| Compound | Symmetry | System | Functional | Remark | Result |
|---|---|---|---|---|---|
| aniline adsorbed on bare β-Mo2N(001) | - | not dissociated, surface concentration 0.69E14 cm-2 | r2SCAN+rVV10 | the surface is metastable, as it has a lower form | d_min(C_ads-Mo_surf) 2.24 Å; maximum adsorption-induced C–C bond length change 0.105 Å |
| the aqueous cleavage of the Si-N bond of Si(NH2)2F-NHSiH3 (a cluster model of silicon nitride) by acetic acid | - | 3 further explicit waters, etchant at 1 mol/L, associative path | PBE0-D3(BJ)/SMD//B3LYP-D4 | this method missed its lab check | free energy of the fourth transition state (forming the Si–O bond) with respect to the isolated reactants at 25 °C -8.7 kJ mol⁻¹; ΔG for forming the fourth intermediate, an adduct, from the isolated reactants at 25 °C -39.6 kJ mol⁻¹; free energy of intermediate 5 (adduct) at 25 °C with respect to the separated reactants -8.0 kJ mol⁻¹; Gibbs energy of the sixth transition state relative to the separated reactants (H transfer, 25 °C) -6.0 kJ/mol; Gibbs free energy of intermediate 6 (adduct) relative to the separated reactants at 25 °C -7.4 kJ mol⁻¹; Gibbs energy of the seventh transition state relative to the separated reactants (Si-N breaks, 25 °C) 9.6 kJ/mol |
| TaN (tantalum mononitride) | P-6m2 | vacancy-mediated migration of molybdenum, occupying the Ta lattice site, associated with a missing Ta atom | optB86b-vdW on r2SCAN geometries | not checked against measurements; activation energies built on it missed their lab check | migration barrier within the (001) plane 3.62 eV; upper bound on the migration barrier for three-dimensional diffusion 3.80 eV; highest saddle-point energy for solute jumps, relative to the most stable solute–vacancy pair 3.62 eV |
| InGaZnO4 (indium gallium zinc oxide) | P2/m | zinc-site aluminum, Ga and Zn ordered in rows, charge +1, Cs symmetry, local vibrational mode: the 2nd highest of 2 | r²SCAN | its lab check passed, but had no case like this; may lie within the host's longitudinal optical band | harmonic vibrational wavenumber 723 1/cm |
| Si(001)-2×1 surface without adsorbates | - | band of the Si-Sn stretch of SnH3 bonded to Si (mixed with the motion of the slab's own bonds; one mode per cell) at the reacting site after the step SnH4(g) → SnH3* + H* (at the two atoms of one dimer (bare Si and bare Si)), 2.4 nm² surface cell | PBEsol | the product may have lower forms | average interatomic distance in the bonds that stretch 2.569 Å |
| gas-phase reaction Si(NMe2)(OMe)3 → Si(NMe2)(OMe)2 + OMe | - | - | a collision-limit estimate on ωB97M(2)//PBE0-D3(BJ) | not checked against measurements | upper limit of log10 k∞ (k∞ in s⁻¹) at 200 °C -37.2; upper limit of log10 k∞ (k∞ in s⁻¹) at 300 °C -27.3; upper limit of log10 k∞ (k∞ in s⁻¹) at 400 °C -20.4 |
| t-BaTiO3(001) (space group P4mm) between Ni-terminated NiAl(001) electrodes in short circuit | - | 17 cation layers, BaO-terminated, CsCl-type NiAl strained to match the film, abrupt interfaces, single domain | LDA on r2SCAN+rVV10 geometries | the same calculation in HSE06 missed its lab check; a band edge may be pinned at the Fermi level | n-type SBH (polarization away from the interface) 0.49 eV; Φ_n (P pointing toward the interface) 0.26 eV; Schottky barrier for holes Φ_Bp (P away from the contact) 1.28 eV; p-type SBH (polarization into the interface) 1.51 eV |
| corundum (aluminium oxide) | - | oxygen-site chlorine neighboring oxygen-site nitrogen, charge 0, atom: N with 4 Al at 1.83 to 1.92 Å, part of the defect | r²SCAN | - | ground-state q_Bader(N) -2.30 e |